Computed values

An Al-for-Si substitution in Mg$_{2}$SnSiP$_{4}$ (Pc) was studied in the study of a defect (r²SCAN+rVV10, against HSE06's band edges, with one trapped carrier's self-interaction removed), where its defect formation energy E$_{f}$ (E$_{F}$ at midgap, most favorable chemical potentials) equals 0.49 eV.
In$_{2}$Ti$_{4}$N$_{3}$ (indium titanium nitride) (R-3m) (non-spin-polarized) was studied in r2SCAN, where its calculated electronic band gap equals 0.0 eV.
The (130) surface of ScIrZn (Cmcm) was studied in r2SCAN, where its surface energy σ equals 1.4 J/m2.
a (112)-oriented intermetallic La$_{2}$Ag$_{2}$Sn$_{3}$ surface (Cmcm) was studied in r2SCAN, where its r²SCAN adsorption energy of H$_{2}$O equals -0.86 eV, its r²SCAN adsorption energy of NH$_{3}$ equals -0.98 eV and its r2SCAN adsorption energy difference (H$_{2}$O minus NH$_{3}$) equals 0.13 eV.
Within r²SCAN+U, Mn$_{2}$ScTaO$_{6}$ (manganese scandium tantalum oxide) (P1) is found to have a calculated density of 5.90 g/cm^3 and an energy relative to competing phases of 12 meV per atom.
Ni$_{3}$IrS$_{8}$ (nickel iridium sulfide) (P-3m1) was studied in r2SCAN, where its magnetic moment equals 0.0 Bohr magnetons per atom.
Within r²SCAN+rVV10, a neutral Ag vacancy in Ag$_{6}$VCl$_{8}$ (silver vanadium chloride) (Fm-3m) is found to have a change in net magnetic moment per vacancy of 0.33 Bohr magnetons.
LiNiCuZnSb$_{2}$ (R3m) was studied in r²SCAN+rVV10, where its atomic volume equals 17 A^3/atom.
Sr3EuSn12O16 (P-6) was studied in r2SCAN, where its calculated electronic band gap equals 0.2 eV.
A neutral N vacancy in MnCrN$_{2}$ (manganese chromium nitride) (P4/mmm) was studied in r2SCAN, where its change in net magnetic moment per vacancy equals 0.05 Bohr magnetons.
Within r2SCAN, a neutral In vacancy in intermetallic Zr$_{7}$RhIn$_{2}$ (P4/mmm) (In-rich) is found to have a defect formation energy of 3.9 eV.
Within r²SCAN+rVV10, MgIn$_{10}$Se$_{16}$ (magnesium indium selenide) (P-4m2) is found to have a formation energy from the elements of -0.7 eV per atom.
Within r2SCAN, CuBe$_{2}$P$_{2}$N$_{5}$ (Cmc2$_{1}$) is found to have a G of 150 GPa and a modulus of elasticity of 368 GPa.
Within r2SCAN, a (10-11)-oriented bismuth trioxide surface (R3) is found to have a surface energy σ of 0.5 J/m2.
Within r²SCAN+rVV10, the (010) face of Tl$_{2}$ThTe$_{3}$ (thallium thorium telluride) (Fddd) is found to have a surface energy σ of 0.4 J/m2.
Within r2SCAN, a (110)-oriented TiVCo$_{2}$SnBi surface (P-4m2) (non-spin-polarized) is found to have a surface energy σ of 1.9 J/m2.
Within r2SCAN, the (210) face of HfW$_{2}$O$_{6}$ (hafnium tungsten oxide) (Pbcn) (remark: perhaps lowered by a distortion) is found to have a surface energy σ of 0.9 J/m2.
Zn$_{26}$SnTe$_{27}$ (zinc tin telluride) (Cm) (non-spin-polarized) was studied in r²SCAN+rVV10, where its calculated density equals 5.67 g/cm^3 and its cohesive energy E$_{c}$ equals 2.60 eV per atom.
The (30-31) surface of SrNi3In2 (P6/mmm) (no spin) was studied in r2SCAN, where its surface energy σ equals 1.1 J/m2.
WCoRu2 (Cmcm) was studied in r2SCAN, where its highest magnetic moment on any atom equals 0.84 Bohr magnetons, its volume magnetization μ$_{0M}$ equals 0.00 T, its absolute value of the spin polarization at E$_{F}$ equals 0.00 % and its min(E$_{non}$-FM) − E$_{FM}$ equals -7 meV per magnetic atom.
Within r2SCAN, NiCu31Ge4 (Pm) is found to have a calculated density of 9.04 g/cm^3, an energy relative to competing phases of 34 meV per atom, a cohesive energy E$_{c}$ of 3.89 eV per atom and an electronic density of states at the Fermi level N(E$_{F}$) of 0.32 per eV per atom.
Within G0W0 from r²SCAN, Rb$_{2}$CaCdF$_{6}$ (rubidium calcium cadmium fluoride) (Pmc2$_{1}$) (start: r²SCAN) is found to have a smallest vertical quasi-particle gap at the G₀W₀ level with an r²SCAN reference of 8.30 eV and a minimum direct gap minus fundamental gap from G0W0 on top of r2SCAN of 0.30 eV.
Within r2SCAN, a neutral Ba vacancy in Ba$_{4}$Ir$_{3}$Si$_{20}$ (barium iridium silicide) (Pm-3n) (Ba-rich) is found to have a defect formation energy of 2.7 eV.
Within evGW0 from r²SCAN, K$_{3}$BiO (potassium bismuth oxide) (Cm) is found to have a smallest direct gap from eigenvalue self-consistent GW0 of 1.75 eV.
Within r²SCAN+rVV10, K$_{5}$As$_{4}$ (potassium arsenide) (C2/m) is found to have an elongation of the Wulff polyhedron of 1.14, a particle flatness (Wulff model) of 1.44, a percentage area of the main crystallographic form in the equilibrium habit of 23 %, an average surface energy γ$_{avg}$ of the Wulff particle of 0.38 J/m2, an energy of formation for a particle 5 nanometres in size of -0.486 eV per atom and a degree of sphericity of the equilibrium crystal habit of 0.88.
Within RPBE, a (11-20)-oriented intermetallic Hf$_{2}$Ru$_{5}$Ga$_{2}$ surface (P-3m1) is found to have an energy of nitrogen adsorption with the revised Perdew–Burke–Ernzerhof (RPBE) functional of -1.31 eV.
Fe2W4O11Te2 (Cmmm) was studied in r2SCAN, where its atomic volume equals 16 A^3/atom.
Mg$_{3}$W$_{2}$TeO$_{12}$ (P2/c) was studied in HSE06, where its calculated electronic band gap equals 4.8 eV.
Within r²SCAN+U ΔSCF, scaled to measurement, LaAlBr$_{6}$ (lanthanum aluminum bromide) (P4$_{1}$22) is found to have an estimated energy of the first Ce³⁺ 4f–5d absorption band of 3.49 eV.
Ca9In10Si12O48 (F222) was studied in HSE06, where its calculated direct band gap equals 4.53 eV.
Within harmonic phonons (r²SCAN+U, with PBEsol+U's Born charges), KLiMnAs2O6 (P21, no. 4) is found to have a lowest ω$_{opt}$(Γ) (r2SCAN+U, < 0 if imaginary) of 55 cm^-1, a r2SCAN+U wavenumber of the highest optical mode at Γ excluding the non-analytical term of 877 cm^-1, a lowest vibrational frequency among modes that double the unit cell (r2SCAN with Hubbard U, negative for an unstable mode) of 34 cm^-1, an imaginary soft-mode frequency from r2SCAN with a Hubbard U correction (most negative value, 0 if none) of 0 cm^-1, a highest lattice vibrational frequency from r2SCAN with a Hubbard U correction of 900 cm^-1 and an average phonon frequency (r2SCAN+U) of 348 cm^-1.
Within r²SCAN+rVV10, RbHgI$_{3}$ (rubidium mercury iodide) (P4/mmm) is found to have a magnetic moment of 0.0 Bohr magnetons per atom.